Simulation summary

Formula; Symmetry; Case; Functional; Remark; Result
the reaction SiOCH(CH3)2* → CH3CH(CH3)O* + Si* on Si-terminated C54-TiSi2(111); -; -; rev-vdW-DF2; -; "O-Si distance in the transition state (breaking bond) 1.79 Å; magnitude of the transition state's imaginary frequency (rigid slab) 55 cm-1; net Bader charge on the adsorbate in the transition state -0.46 e; zero-point correction to the forward barrier -0.02 eV"
amorphous SiO2 surface bearing 4.1 OH groups per nm²; -; "bis(cyclopentadienyl)cobalt adsorbed on a full inhibitor layer of bis(dimethylamino)dimethylsilane (bound by SiMe2(NMe2)2 + H* → SiC4H12N* + C2H7N; 2.1 per nm²), 1.45 nm² cell"; r2SCAN+rVV10; "not checked against measurements; one patch of a glass that a learned potential made; the slab has a lower form"; molecular adsorption energy (negative if bound) -0.72 eV
amorphous ternary oxide containing indium and zinc in a mole ratio of 5 to 1; -; "O atom (bonded to 4 In and 1 Zn; 2.96 Å from the defect) at interstitial H (charge +1; as a hydroxyl; nearest metals In at 2.4 Å, Zn at 2.5 Å, In at 2.6 Å, Zn at 2.9 Å and In at 3.2 Å)"; r2SCAN; "such values missed their lab check; a learned potential made the glass"; "quadrupole coupling C_Q of ¹⁷O 1.12 MHz; field-gradient asymmetry η 0.49"
bare Cu(111) vs. a-SiO2 (4.1 OH/nm²); -; "initial uptake of bis(cyclopentadienyl)dimethylhafnium after the inhibitor trimethoxy(propyl)silane (100 Pa; a layer with a one-molecule gap in each cell wherever it stays), precursor at 10 Pa"; transition-state theory on r2SCAN+rVV10 (no better than guessing on published processes); "this method missed its lab check on sticking probabilities; first steps on ideal surfaces, not a film's selectivity; one patch of a glass that a learned potential made; the limits are for a further step that takes 1 s or no time; the slab has a lower form; this approach missed its lab check on selectivity; uptake on Cu(111) may be too high"; "lower limit of log10 of the uptake rate on Cu(111) over that on SiO2 (150 °C) -7.4; lower limit of log10 of the uptake rate on Cu(111) over that on SiO2 (250 °C) -8.4; lower limit of log10 of the uptake rate on Cu(111) over that on SiO2 (350 °C) -7.6; upper limit of log10 of the uptake rate on Cu(111) over that on SiO2 (150 °C) -2.7; upper limit of log10 of the uptake rate on Cu(111) over that on SiO2 (250 °C) -3.2; upper limit of log10 of the uptake rate on Cu(111) over that on SiO2 (350 °C) -3.3"
gas-phase reaction Mg(NHMe)2 → MgH(NHMe) + HN=CH2; -; -; r2SCAN-D4//PBE0-D3(BJ); not checked against measurements; reaction enthalpy at 298 K 154.0 kJ/mol
Pca2₁ ZrO2 with 6.25% Nd on cation sites, compensated by vacancies on 1.56% of O sites; -; (001) film at +2% biaxial strain, one quasi-random Zr30Nd2O63 cell, single domain, axis 1 the long one and 3 along the polarization as counted from fluorite; r2SCAN; not checked against measurements; "piezoelectric constant e33 -2.16 C/m²; piezoelectric constant e31 -3.42 C/m²; piezoelectric constant e32 -2.30 C/m²; piezoelectric constant e15 -0.67 C/m²; piezoelectric constant e24 0.45 C/m²"
gas-phase reaction MoCl6 + NH3 → MoCl5(NH2) + HCl; -; -; ωB97M(2)//PBE0-D3(BJ); "not checked against measurements; the barrier from the reactants' complex may be much higher"; activation enthalpy at 298 K (one step, from separated reactants) 56.7 kJ/mol
non-crystalline In–Ga–Zn oxide with [In]:[Ga]:[Zn] = 2:1:1; -; Zn atom (bonded to 4 O at 1.95 to 2.14 Å), defect-free, quenched sample 6; LAK on r2SCAN geometries; "such values missed their lab check; a learned potential made the glass"; quadrupole coupling C_Q of ⁶⁷Zn -13.4 MHz
gas-phase reaction Sn(OH)3 → Sn(OH)2 + OH; -; -; a collision-limit estimate on PBE0-D3(BJ); not checked against measurements; "log10 of an upper bound on the high-pressure rate constant in s⁻¹ (200 °C) -3.0; log10 of an upper bound on the high-pressure rate constant in s⁻¹ (300 °C) 0.4; log10 of an upper bound on the high-pressure rate constant in s⁻¹ (400 °C) 2.8"
Al(CH3)Cl2 adsorbed on Cu(111); -; -; rev-vdW-DF2; this method missed its lab check; "adsorption energy (negative if bound) -1.21 eV; formation energy (against Al(s), CH4(g), HCl(g) and H2(g)) -2.74 eV"
cation-deficient wurtzite AlN with 2.08% of cation sites vacant to compensate Hf on 6.25% of cation sites; -; (0001) film at +3% biaxial strain, one quasi-random Al44Hf3N48 cell; r2SCAN+rVV10; not checked against measurements; "static permittivity perpendicular to c (at fixed strain) 8.75; static permittivity along c (at fixed strain) 11.03"
rutile-based superlattice of TiO2 and GeO2 layered parallel to the (100) plane; -; 3 and 3 cation planes in turn, stress-free, space group P2/m; r2SCAN+rVV10; not checked against measurements; "effective coordination number of Ge 6; largest displacement of Ge from its ideal site 0.09 Å; largest displacement of O from its ideal site 0.11 Å"
WSi2; I4/mmm; Si on W's site; PBEsol + defect scattering theory; "not checked against measurements; only the initial slope, as a whole at.% may add far less; may not be converged with the cell's size"; residual resistivity in the dilute limit (averaged over directions) 206 μΩ cm per at.%
gaseous HNsBu2; -; name: di-sec-butylamine; ωB97M-V//ωB97X-D3(BJ); -; "vertical ionization energy 8.28 eV; adiabatic ionization energy 7.61 eV"
clean surface of Al2O3 in the amorphous phase; -; "Cl atom (in Cl3Hf; bonded to Hf, and to Al of the surface) of reacted HfCl4 (split into Cl3Hf (on Al and O) and Cl (on Al)), coverage 0.90 per nm²"; r2SCAN ΔSCF on r2SCAN+rVV10 geometries; "its lab check passed, but had no case like this; one small patch, and a learned potential made the glass; other products may be lower"; core-level Cl 2p3/2 binding energy (from the vacuum level of the adsorbate-free surface, calibrated to one measured line) 206.15 eV
non-crystalline In–Ga–Zn oxide with [In]:[Ga]:[Zn] = 3:1:2; -; Zn atom (bonded to 5 O at 1.90 to 2.35 Å), defect-free, quenched sample 3; r2SCAN; "such values missed their lab check; a learned potential made the glass"; "quadrupole coupling C_Q of ⁶⁷Zn -27.5 MHz; field-gradient asymmetry η 0.28"
clean InN (10-10) facet; -; reaction GaCH3(g) → GaCH3* (adsorption of a growth species), 1.61 nm² cell; r2SCAN+rVV10; not checked against measurements; adsorption energy (negative if bound) -3.03 eV
AlN (10-10) face with all top aluminum sites singly occupied by NH2 and all top nitrogen sites singly occupied by hydrogen; -; "Al atom (in CH3AlCl; bonded to C and Cl, and to 2 N of the surface) of the adsorbed product of the step N-H* + AlMe2Cl → N-AlMeCl* + CH4, coverage 1.08 per nm²"; HSE06 ΔSCF on r2SCAN+rVV10 geometries; "not checked against measurements; the product may have lower forms"; core-level Al 2p3/2 binding-energy shift (relative to Al bonded to 2 C and Cl in gaseous AlMe2Cl) -2.46 eV
gas-phase reaction SeMe(SH) → SeMe + SH; -; -; ωB97M(2)//PBE0-D3(BJ); not checked against measurements; bond dissociation enthalpy at 298 K 240.0 kJ/mol
hydrogen-terminated Si(001)-2×1 surface with SB steps in the rebonded configuration; -; "reaction PH3(g) + H* → PH2* + H2(g) (exchange with a surface group; the two bonds swap partners) at a surface Si atom that is rebonded to a step, 4.73 nm² cell"; transition-state theory on HSE06-D3(BJ)//r2SCAN+rVV10; not checked against measurements; "log10 of the rate of crossing the barrier in s⁻¹ (from the gas at 1 Torr, per free site, 400 °C) -10.8; log10 of the rate of crossing the barrier in s⁻¹ (from the gas at 1 Torr, per free site, 600 °C) -7.6; log10 of the rate of crossing the barrier in s⁻¹ (from the gas at 1 Torr, per free site, 800 °C) -5.5; log10 of the rate of crossing the barrier in s⁻¹ (from the gas at 1 Torr, per free site, 1000 °C) -4.0; log10 of the rate constant of crossing the barrier in s⁻¹ (from the adsorbed state, 400 °C) -3.7; log10 of the rate constant of crossing the barrier in s⁻¹ (from the adsorbed state, 600 °C) -0.1"
ferroelectric orthorhombic HfO2; -; interstitial H (H_i), net spin 0 μB at charge +1 and 1 μB at charge 0; HSE06; one charge is never the lowest (negative U); "transition level above valence band (+1/0) 5.49 eV; transition level below conduction band (+1/0) 0.60 eV"
reaction Al(N(CH3)2)2(EtCp)* → Al(N(CH3)2)2* + (EtCp)* on Al/Co-terminated CoAl(110); -; -; rev-vdW-DF2; this method missed its lab check; "activation barrier from the adsorbed reactant 0.45 eV; energy of the transition state relative to the gas-phase reactant -2.96 eV"
Cu at the Σ9 (221)[1-10] symmetric tilt grain boundary in fcc Rh; -; 1.15 solute atoms per nm²; PBEsol; the same calculation in r2SCAN missed its lab check; segregation energy from its most stable site in bulk Rh (negative if bound) (most stable site) -0.13 eV
isolated neutral Li–Mo diatomic system; -; lowest electronic state found, head-on collision, by centre-of-mass energy; scalar-relativistic LDA; not checked against measurements; "distance of closest approach (at 1 eV) 1.773 Å; distance of closest approach (at 3 eV) 1.548 Å; distance of closest approach (at 10 eV) 1.206 Å; distance of closest approach (at 30 eV) 0.964 Å; distance of closest approach (at 100 eV) 0.707 Å; distance of closest approach (at 300 eV) 0.4994 Å"